crystal & case & functional & E_strain [meV atom⁻¹] & uniaxial membrane stress (negative in compression) [N/m] \\
\hline
Bi3AsSe6 & nanosheet, +4.8% uniaxial strain along a shortest lattice vector & PET-MAD-S 1.6 (machine-learned potential) & 10.47 & 2.405 \\